{"formula": "MgCu2-type TmAl₂", "xc": "HSE06 hybrid DFT", "maximum spin magnetic moment on a single atom [μ_B]": 1.625}
{"formula": "akimotoite (MgSiO₃)", "sg": "R3̄", "case": "Hf substitutional on Mg (Hf_Mg), substitution level 1/14", "xc": "HSE06 hybrid DFT", "remark": "doubtful: differences from other cells or methods may come from unequal k-meshes, smearings or other settings", "maximum spin magnetic moment on a single atom [μ_B]": 0.814}
{"formula": "Mn₂Ga₂S₅", "sg": "P3̄m1", "xc": "r2SCAN+rVV10", "remark": "not the ground state", "maximum spin magnetic moment on a single atom [μ_B]": 4.474}
{"formula": "Sm₂O₂S", "sg": "P3̄m1", "xc": "HSE06 hybrid DFT", "maximum spin magnetic moment on a single atom [μ_B]": 4.886}
{"formula": "Sr2MnTeO6", "sg": "I4/m", "case": "(100) surface, 5.6 Å film", "xc": "HSE06 hybrid DFT", "remark": "not the ground state", "maximum spin magnetic moment on a single atom [μ_B]": 2.613}
{"formula": "cubic Mo₄GaS₈", "case": "W substitutional on Mo (W_Mo), 6.25% W doping", "xc": "r2SCAN meta-GGA", "maximum spin magnetic moment on a single atom [μ_B]": 0.205}
{"formula": "YMn₂PN (100) surface", "sg": "Cmcm", "case": "7.1 Å slab", "xc": "HSE12s", "maximum spin magnetic moment on a single atom [μ_B]": 3.878}
{"formula": "InGaZnO₄", "sg": "R3m", "case": "Ir substitutional on Ga (Ir_Ga), substitution level 1/4", "xc": "PBEsol+U", "remark": "doubtful: differences from other cells or methods may come from unequal k-meshes, smearings or other settings", "maximum spin magnetic moment on a single atom [μ_B]": 1.363}
{"formula": "MgCd₂CuO₄", "sg": "Cmmm", "xc": "DFT-LDA", "maximum spin magnetic moment on a single atom [μ_B]": 0.000}
{"formula": "MnS₂", "sg": "P6₃mc", "xc": "HSE06 hybrid DFT", "maximum spin magnetic moment on a single atom [μ_B]": 3.370, "measured": "MnS2 (Pa-3): ordered moment = 5 μB (for Mn, 4.2 K)"}
{"formula": "ZnMoO₄", "sg": "P2/c", "case": "As substitutional on Zn (As_Zn), substitution level 1/4", "xc": "BEEF-vdW", "remark": "doubtful: differences from other cells or methods may come from unequal k-meshes, smearings or other settings", "maximum spin magnetic moment on a single atom [μ_B]": 0.689}
{"formula": "CsScMnBr₆", "sg": "P312", "xc": "PBEsol+SOC", "maximum spin magnetic moment on a single atom [μ_B]": 4.409, "maximum absolute local orbital moment [μ_B]": 0.012}
{"formula": "Li3IrO4", "sg": "P-1", "xc": "MS0", "maximum spin magnetic moment on a single atom [μ_B]": 1.095}
{"formula": "K₂H₆CoP₂O₈", "sg": "C2/m", "xc": "r2SCAN meta-GGA", "maximum spin magnetic moment on a single atom [μ_B]": 2.668}
{"formula": "Tl2MnCl6", "sg": "Fm-3m", "xc": "DFT-LDA", "maximum spin magnetic moment on a single atom [μ_B]": 2.626, "MAE per atom (> 0 for easy axis) [meV per atom]": 0.000, "magneto-crystalline anisotropy energy (MAE) per volume (positive values favour an easy axis) [MJ/m³]": 0.000, "mL (most magnetic element) [μ_B]": 0.007}
{"formula": "Ba₈AgAs₅", "sg": "I4̄", "case": "Ge substitutional on As (Ge_As) (site 1 of 2), 20% Ge doping", "xc": "WC", "remark": "doubtful: differences from other cells or methods may come from unequal k-meshes, smearings or other settings", "maximum spin magnetic moment on a single atom [μ_B]": 0.710}